Computed values

Calculations on CuRh5Ti4 in P4/mmm, #123 with r2SCAN+SOC yield a density of states within about 0.4 eV of the Fermi level of 0.808 states/eV per atom.

Calculations on Bi3Sr2 in C2/m, #12 with r²SCAN yield a density of states within about 0.4 eV of the Fermi level of 0.380 states/eV per atom.

Calculations on a Cu-for-Ni substitution (Cu_Ni) (site 3 of 4) in GaNi9Sc2 in P4/mmm, #123 (1 of 36 replaced) with GGA-PBEsol (remark: doubtful: two programs disagree under PBEsol) yield a density of states within about 0.4 eV of the Fermi level of 0.940 states/eV per atom, a net spin moment of the cell of 5.458 μB and a largest spin moment on one atom of 0.315 μB.

Calculations on Sn2Nb2ZrHf in Fmm2, #42 with optB86b-vdW yield a density of states within about 0.4 eV of the Fermi level of 0.613 states/eV per atom.

With GGA-PBEsol, we obtain for Si2C in I-4m2, #119 a density of states within about 0.4 eV of the Fermi level of 0.197 states/eV per atom.

With GGA-PBEsol, we obtain for a neutral La-on-Y antisite (La_Y) (site 4 of 5) in ZrY14La in P4/mmm, #123 (32-atom supercell) a density of states within about 0.4 eV of the Fermi level of 1.482 states/eV per atom.

Calculations on a neutral In vacancy (6-fold site) in BaIn4Sb2 in C2/m (28-atom cell) with HSE06 (remark: doubtful: the average over energy may be far from the value at the Fermi level itself, and can even change the other way) yield a density of states within about 0.4 eV of the Fermi level of 0.307 states/eV per atom.

With HSE06, we obtain for Ag substituting for Ir in Mg2Ir2Si in C2/m (1 in 12) a density of states within about 0.4 eV of the Fermi level of 0.262 states/eV per atom.

With r²SCAN, we obtain for SnZn6Ag6 in C2/m, #12 (remark: doubtful: the cell's symmetry or starting geometry may have kept it from a lower structure) a density of states within about 0.4 eV of the Fermi level of 0.251 states/eV per atom.

With HISS, we obtain for a Lu-for-Nb substitution (Lu_Nb) in Nb4O5 in P4_2/nmc, #137 (1 of 16 replaced) a density of states within about 0.4 eV of the Fermi level of 0.069 states/eV per atom.

With LDA, we obtain for Al12NiRu in Amm2, #38 a density of states within about 0.4 eV of the Fermi level of 0.406 states/eV per atom.

Calculations on a Ni-for-Rh substitution (Ni_Rh) in Co2RhTa in P4/mmm, #123 (with 25% nickel) with r²SCAN (remark: doubtful: the average over energy may be far from the value at the Fermi level itself, and can even change the other way) yield a density of states within about 0.4 eV of the Fermi level of 0.776 states/eV per atom.

Calculations on SnGe4Si9 in R3m, #160 with GFN1-xTB (tight binding) yield a density of states within about 0.4 eV of the Fermi level of 0.120 states/eV per atom.

With HSE06, we obtain for a neutral Cu-site vacancy (V_Cu) in Al3Cu2Ba in Cmcm, #63 (24-atom supercell) a density of states within about 0.4 eV of the Fermi level of 0.263 states/eV per atom.

With GGA-PBEsol, we obtain for a Sc-for-Ta substitution (Sc_Ta) in Al4RuTaTi2 in Pmm2, #25 (1 of 4 replaced) a density of states within about 0.4 eV of the Fermi level of 0.700 states/eV per atom.

With GGA-PBEsol, we obtain for Ti4C3O in Cmmm, #65 a density of states within about 0.4 eV of the Fermi level of 0.316 states/eV per atom.

Calculations on a Ti-for-Ta substitution (Ti_Ta) in TiAl3-type Pd3Ta (1 of 9 replaced) with vdW-DF3-opt2 yield a density of states within about 0.4 eV of the Fermi level of 0.412 states/eV per atom.

With GGA-PBEsol, we obtain for Pb2Se5 in P1, #1 a density of states within about 0.4 eV of the Fermi level of 0.292 states/eV per atom.

With OFR2, we obtain for Ir3S2 in R32, #155 a density of states within about 0.4 eV of the Fermi level of 0.706 states/eV per atom.

With LDA, we obtain for 6H-FeBaO3 a density of states within about 0.4 eV of the Fermi level of 0.255 states/eV per atom, a spin polarisation near the Fermi level of -58.98 % and a largest spin moment on one atom of 3.527 μB.

With r²SCAN, we obtain for a W-for-Hf substitution (W_Hf) (site 1 of 4) in NbHf4TiC6 in P3m1, #156 (1 of 16 replaced) a density of states within about 0.4 eV of the Fermi level of 0.198 states/eV per atom.

Calculations on a neutral Ti-site vacancy (V_Ti) (site 1 of 3) in Al2Ti3Hf2C3 in R3m, #160 (40-atom supercell) with GGA-PBEsol yield a density of states within about 0.4 eV of the Fermi level of 0.407 states/eV per atom.

Calculations on Ru5Si in P2/m, #10 with LAK yield a density of states within about 0.4 eV of the Fermi level of 0.995 states/eV per atom.

Calculations on Ca3Ir2Ge4 in C2/m with r²SCAN yield a density of states within about 0.4 eV of the Fermi level of 0.392 states/eV per atom.